## ilmenite-type NbLiO3 (R-3), K-for-Li substitution, sublattice concentration 1/8
r2SCAN results
a: 5.273 Å
length of lattice vector c: 14.65 Å
avg. dopant–NN distance (6 neighbors): 2.479 Å
ΔV/V (per-atom volumes): 5.573 %

## Rh2Cr (I4/mmm)
r2SCAN results
a: 2.663 Å
length of lattice vector c: 10.99 Å
density: 10.98 g cm⁻³
average nearest-neighbor distance: 2.550 Å
shortest interatomic distance d_min: 2.550 Å

## Sc2Ti2N3 (P-1), P substituting for N (next to 3 Sc and 3 Ti), 1 in 15
r2SCAN results
a: 3.167 Å
cell parameter along the b axis: 5.347 Å
length of lattice vector c: 5.545 Å
avg. dopant–NN distance (6 neighbors): 2.346 Å
ΔV/V (per-atom volumes): 3.394 %

## InLaTlRbO4 (P2/m)
HSE06 results
a: 6.112 Å
cell parameter along the b axis: 3.556 Å
length of lattice vector c: 6.773 Å
density: 7.189 g cm⁻³
average nearest-neighbor distance: 2.438 Å
mean Rb–neighbor distance (6 nearest neighbors): 2.862 Å

## HgZn5Se2Te4 (P3)
r2SCAN results
a: 7.378 Å
length of lattice vector c: 7.026 Å

## PdHfSi2 (Pmc21)
r2SCAN results
a: 3.069 Å
cell parameter along the b axis: 6.957 Å
length of lattice vector c: 6.062 Å
density: 8.751 g cm⁻³
average nearest-neighbor distance: 2.565 Å
shortest interatomic distance d_min: 2.502 Å

## CrInBF6 (P1)
r2SCAN results
a: 4.808 Å
cell parameter along the b axis: 5.528 Å
length of lattice vector c: 5.887 Å

## Nb3Ti3Ge4 (C2), Ga-for-Ge substitution (site 2 of 3), sublattice concentration 1/12
r2SCAN results
a: 9.638 Å
cell parameter along the b axis: 9.674 Å
length of lattice vector c: 3.496 Å
avg. dopant–NN distance (9 neighbors): 2.663 Å
ΔV/V (per-atom volumes): -0.035 %

## Ge6SSeTe4 (P1), Br-for-Se substitution, sublattice concentration 1/4
PBEsol results
a: 4.086 Å
cell parameter along the b axis: 7.020 Å
length of lattice vector c: 11.06 Å
avg. dopant–NN distance (6 neighbors): 3.015 Å
ΔV/V (per-atom volumes): 0.573 %

## UNCl (P4/nmm), Se-for-Cl substitution, doped with 6.25% selenium
PBEsol results
a: 3.814 Å
length of lattice vector c: 6.951 Å
avg. dopant–NN distance (13 neighbors): 3.180 Å
ΔV/V (per-atom volumes): -0.329 %

## Cu2Sb-type AlMnGe (P4/nmm), Co-for-Al substitution, doped with 25% cobalt
r2SCAN results
a: 3.806 Å
length of lattice vector c: 5.987 Å
avg. dopant–NN distance (9 neighbors): 2.616 Å
ΔV/V (per-atom volumes): -2.713 %

## FeSi (Pm-3m), Hf-for-Fe substitution, sublattice concentration 1/16
r2SCAN results
a: 2.773 Å
avg. dopant–NN distance (8 neighbors): 2.545 Å
ΔV/V (per-atom volumes): 5.187 %